First-principles data

B1 KF
functional: r2SCAN+rVV10
bulk modulus K: 38 GPa
observed: bulk modulus = 30.89 GPa (rock salt, 300 K, isothermal, from single-crystal constants, ultrasonic pulse)

cubic Fr2CdNiF6 (space group Fm-3m)
functional: r2SCAN+U
bulk modulus K: 73 GPa

monoclinic LiAgO2 (space group C2/m)
functional: r2SCAN+rVV10
bulk modulus K: 87 GPa

cubic Ba2HgGe (space group Fm-3m)
functional: r2SCAN+rVV10
bulk modulus K: 33 GPa

rhombohedral Li5PCl2 (space group R-3m)
functional: r2SCAN meta-GGA
bulk modulus K: 25 GPa

orthorhombic PdO2 (space group Pnnm)
functional: r2SCAN meta-GGA
bulk modulus K: 208 GPa

tetragonal Zr4Sb2H (space group I4/mmm)
functional: r2SCAN meta-GGA
bulk modulus K: 118 GPa

tetragonal TiHg (space group P4/nmm), no spin
functional: r2SCAN meta-GGA
bulk modulus K: 97 GPa